DFT results

α-cristobalite SiO$_{2}$(101) at a hydroxyl coverage of 4.9 nm⁻² (one OH per silanol Si), reaction O-GaMe2* + N2O → O-GaMe(OMe)* + N2 (oxidant's insertion; following O-H* + GaMe3 → O-GaMe2* + CH4; the grafted Ga is bonded to one O and one OH of the surface), 1.63 nm² supercell by r²SCAN+rVV10 => length of the newly formed Ga–O bond in the product 1.82 angstrom, length of the newly formed C–O bond in the product 1.42 angstrom
a-InGaZnO$_{4}$ slab with a surface OH concentration of 6.9 per nm², reaction O-H* + GaMe3 → O-GaMe2* + CH4 (first ligand exchange), 1.16 nm² supercell by r²SCAN+rVV10 (remark: one patch of a glass that a learned potential made) => length of the newly formed Ga–O bond in the product 1.94 angstrom